First-principles data

formula, symmetry, system, theory, remark, result
NaScSi2O6, C2/c, holes, r²SCAN + spin-orbit coupling, -, (S²σ/τ)_max at T = 300 K 6.2 ×10¹⁰ W/(m K² s); (S²σ/τ)_max at T = 600 K 15 ×10¹⁰ W/(m K² s); (S²σ/τ)_max at T = 900 K 19 ×10¹⁰ W/(m K² s)
trigonal KNaThF6, P-3, conduction-band electrons, HSE06 + spin-orbit coupling, -, (S²σ/τ)_max at T = 300 K 2.4 ×10¹⁰ W/(m K² s); (S²σ/τ)_max at T = 600 K 3.7 ×10¹⁰ W/(m K² s); (S²σ/τ)_max at T = 900 K 3.9 ×10¹⁰ W/(m K² s)
melilite-type barium magnesium disilicate, -, conduction-band electrons, r²SCAN + spin-orbit coupling, -, (S²σ/τ)_max at T = 300 K 2.9 ×10¹⁰ W/(m K² s); (S²σ/τ)_max at T = 600 K 7.9 ×10¹⁰ W/(m K² s); (S²σ/τ)_max at T = 900 K 14 ×10¹⁰ W/(m K² s)
tetragonal Ga2TeS4, I4/m, holes in the valence band, HSE06 + spin-orbit coupling, -, (S²σ/τ)_max at T = 300 K 7.9 ×10¹⁰ W/(m K² s); (S²σ/τ)_max at T = 600 K 23 ×10¹⁰ W/(m K² s); (S²σ/τ)_max at T = 900 K 32 ×10¹⁰ W/(m K² s)
tetragonal NaLaTiO4, P4/nmm, holes in the valence band, r²SCAN + spin-orbit coupling, "The holes are so heavy that they may hop rather than move in bands, which the calculation assumes", (S²σ/τ)_max at T = 300 K 16 ×10¹⁰ W/(m K² s); (S²σ/τ)_max at T = 600 K 28 ×10¹⁰ W/(m K² s); (S²σ/τ)_max at T = 900 K 39 ×10¹⁰ W/(m K² s)
monoclinic C8H6Br2HgN4, P21/c, holes in the valence band, r²SCAN + spin-orbit coupling, -, (S²σ/τ)_max at T = 300 K subject to abs(S) ≥ 100 μV/K 11 ×10¹⁰ W/(m K² s)
Ca3GeN3, R-3, electrons, HSE06 + spin-orbit coupling, -, (S²σ/τ)_max at T = 300 K 3.9 ×10¹⁰ W/(m K² s); (S²σ/τ)_max at T = 600 K 10 ×10¹⁰ W/(m K² s); (S²σ/τ)_max at T = 900 K 16 ×10¹⁰ W/(m K² s)
orthorhombic CdSnAsP, I212121, holes in the valence band, HSE06 + spin-orbit coupling, -, (S²σ/τ)_max at T = 300 K subject to abs(S) ≥ 100 μV/K 7.3 ×10¹⁰ W/(m K² s); (S²σ/τ)_max at T = 600 K subject to abs(S) ≥ 100 μV/K 31 ×10¹⁰ W/(m K² s)